First-principles data

AlSc4InN6 [C2/m] / HSE06 / calculated band gap Eg: 2.1 eV